* amorphous SiO2 surface with 4.1 OH groups per nm², band of the bend of CH bonded to two C and Hf (mixed with the C-C stretch of CH bonded to two C and Hf; the 3rd highest in wavenumber of 6 such; 2 modes per cell) at the reacting site after the step O-H* + O-Hf(C5H5)(NMe2)2* → (O)2Hf(C5H5)(NMe2)* + HNMe2 (earlier: HfCp(NMe2)3 binds at O-H and loses NMe2 as HNMe2), 1.5 nm² cell: r2SCAN+rVV10 (remark: such values missed their lab check in r2SCAN+rVV10; one small patch, and a learned potential made the glass; the product may have lower forms) intensity-weighted band center in the harmonic approximation 1088 cm-1